Calculated properties

gas-phase CH$_3$OH activation by Ir(CH$_2$CHCH$_2$)(CO)$_2$ through oxidative addition to yield IrH(CH$_2$CHCH$_2$)(CH$_3$O)(CO)$_2$
functional: ωB97X-D3(BJ)
activation entropy at 298 K and 1 bar relative to the separated reactants on the singlet surface: -173.1 J/(mol K)
zero-point energy of the singlet transition state relative to the separated reactants: -5.3 kJ/mol

gas-phase ligand exchange MoHCp(CO)3 + SiH3N(CH3)2 → Mo(N(CH3)2)Cp(CO)3 + SiH4
functional: ωB97X-D3(BJ)
activation entropy at 298 K and 1 bar relative to the separated reactants on the singlet surface: -208.9 J/(mol K)
zero-point energy of the singlet transition state relative to the separated reactants: 4.1 kJ/mol

vapor-phase conversion of SnH$_3$(CH$_3$) and AlH$_3$ into SnH$_4$ and AlH$_2$(CH$_3$) by exchange of ligands
functional: ωB97X-D3(BJ)
activation entropy at 298 K and 1 bar relative to the separated reactants on the singlet surface: -140.8 J/(mol K)
zero-point energy of the singlet transition state relative to the separated reactants: 10.9 kJ/mol

gas-phase abstraction WH2Cp2 + Br → WHCp2 + HBr
functional: ωB97X-D3(BJ)
entropy of the doublet transition state relative to the separated reactants at 298 K and 1 bar: -113.3 J/(mol K)
zero-point energy correction to the activation enthalpy from separated reactants (doublet pathway): -7.9 kJ/mol

gas-phase acac-for-silyl exchange Ni(acac)2 + SiH$_2$Cl$_2$ → Ni(SiHCl$_2$)(acac) + Hacac, Hacac: acetylacetone (enol), acac: acetylacetonate
functional: ωB97X-D3(BJ)
remark: a ground state's spin is unsure
activation entropy at 298 K and 1 bar relative to the separated reactants on the singlet surface: -192.7 J/(mol K)
zero-point energy of the singlet transition state relative to the separated reactants: -0.4 kJ/mol

the gas-phase protolysis Cu(dmap)2 + (CH3)2NNH2 → Cu(CH3N(CH3)NH)(dmap) + Hdmap, Hdmap: 1-dimethylamino-2-propanol, dmap: 1-dimethylamino-2-propoxide
functional: ωB97X-D3(BJ)
entropy of the doublet transition state relative to the separated reactants at 298 K and 1 bar: -200.9 J/(mol K)
zero-point energy correction to the activation enthalpy from separated reactants (doublet pathway): -5.0 kJ/mol

the gas-phase ligand exchange Ir(CH2CHCH2)(CO)3 + SiH3N(CH3)2 → Ir(N(CH3)2)(CO)3 + SiH3CH2CHCH2
functional: ωB97X-D3(BJ)
activation entropy at 298 K and 1 bar relative to the separated reactants on the singlet surface: -221.0 J/(mol K)
zero-point energy of the singlet transition state relative to the separated reactants: 10.5 kJ/mol

vapor-phase conversion of WH$_3$Cl$_3$ and SiH$_4$ into WH$_4$Cl$_2$ and SiH$_3$Cl by exchange of ligands
functional: ωB97X-D3(BJ)
activation entropy at 298 K and 1 bar relative to the separated reactants on the singlet surface: -141.3 J/(mol K)
zero-point energy of the singlet transition state relative to the separated reactants: 8.0 kJ/mol